First-principles data

Compound; System; Functional; Remark; s contribution to the local spin moment in the PAW sphere [electrons]; np↑ − np↓ within the atomic PAW sphere [electrons]; Spin-up minus spin-down d occupation in the atom's PAW sphere [electrons]
InGaZnO₄ with an amorphous structure; "In atom (neighbours O at 2.09, 2.12, 2.21, 2.22, 2.24 and 2.25 Å; nearest metal Zn at 2.97 Å; 6.19 Å from the defect) at an O vacancy (charge +1; the missing O was bonded to 2 Ga and 1 Zn; nearest metals Ga at 2.3 Å, Zn at 2.7 Å, Ga at 3.2 Å, Ga at 3.3 Å and Zn at 3.5 Å)"; HSE06 on r²SCAN geometries; "a learned potential made the glass; this form is never the stable one in HSE06"; 0.001; 0.000; 0.000